DFT results

PET-OMAD-S (machine-learned potential) predicts that Pb3Hg3SeTe2S3 (Cm, #8) has an enthalpy of formation of -0.21 eV per atom. DFT (LDA) predicts that Zr3Ti3Ge2Si (P-62m, #189) (remark: doubtful: it includes the strain energy of another functional's geometry) has an enthalpy of formation of -0.84 eV per atom.